Simulation summary

Y3CBi (space group Cmmm) by r2SCAN meta-GGA => occupied Bi 6p band center relative to the Fermi level -3.22 eV
VNi4Ga (space group C2/m, monoclinic) by r2SCAN meta-GGA => elastic constant C44 104 GPa, elastic constant C55 71.8 GPa, elastic constant C66 128 GPa, elastic constant C15 29.3 GPa, elastic constant C25 0.6 GPa, elastic constant C35 -29.6 GPa
C8H14O2N2 (space group P-1, triclinic) by HSE06 hybrid DFT => computed VBM–CBM gap 6.23 eV
Bi3AuO6 (space group P2/m, monoclinic) by r²SCAN with spin–orbit coupling => r²SCAN energy gap with spin-orbit interaction 1.46 eV
WBr3Cl (space group P-1, triclinic) by r²SCAN+U+rVV10 shifted to the HSE06 gap => long-wavelength refractive index 2.34, high-frequency dielectric constant 5.47, real part of the complex refractive index at 589 nm 2.56, double refraction at long wavelengths 0.562, birefringence value (Δn) at λ = 589 nm 0.766, photon energy at which the direct absorption coefficient reaches 1 μm⁻¹ 1.24 eV
SbOF (space group P21/c) by r²SCAN+rVV10 => electron effective mass parallel to the layers 0.91 m_0, density of states effective mass for electrons 2.9 m_0, CB effective density of states at 300 K 1.2e+20 cm^-3, energy offset of the second conduction band from the first 0.02 eV, mh* 2.0 m_0, hole mass mh along the layers 1.6 m_0
Fe2Co (space group Cmmm, orthorhombic) by r2SCAN meta-GGA => cell volume per atom 11.4 Å3/atom
Ca2MnTaO6 (space group P-1) by r²SCAN+U shifted to the HSE06 gap => photon energy at which the direct absorption coefficient reaches 1 μm⁻¹ 3.41 eV, computed absorption onset relative to the band gap 0.32 eV, photon energy at which the direct absorption coefficient reaches 10 μm⁻¹ 4.60 eV, direct optical absorption coefficient α at λ = 589 nm 0.00 per μm, ideal PCE at 0.5 μm absorber thickness (direct transitions only) 1.4 %
CoNiP (space group F-43m, cubic) by r2SCAN meta-GGA => n(Co 3d) per atom summed over filled states 7.9, occupied Co 3d band center relative to the Fermi level -2.29 eV, n(Ni 3d) per atom summed over filled states 8.8, occupied Ni 3d band center relative to the Fermi level -2.80 eV, n(P 3p) per atom summed over filled states 3.8, occupied P 3p band center relative to the Fermi level -5.89 eV
Rb2CdCl2F2 (space group I4/mmm, tetragonal) by r²SCAN+rVV10 => average QTAIM atomic volume of Rb 25.1 Å³, average QTAIM atomic volume of Cd 14.5 Å³, average QTAIM atomic volume of Cl 33.6 Å³, average QTAIM atomic volume of F 14.8 Å³
Sr2Ag3Au (space group Fmmm) by r2SCAN meta-GGA => heat of formation -0.42 eV per atom
Pt2AgZn6 (space group C2/m) by r2SCAN meta-GGA => plasma energy 6.72 eV, square root of the mean-square Fermi velocity 9.17 ×10⁵ m/s, interconnect figure of merit ρλ 10.7 ×10⁻¹⁶ Ω m², minimum plasma frequency 6.23 eV, maximum Drude plasma frequency 7.52 eV, resistivity scaling figure of merit ρλ for the best axis 8.97 ×10⁻¹⁶ Ω m²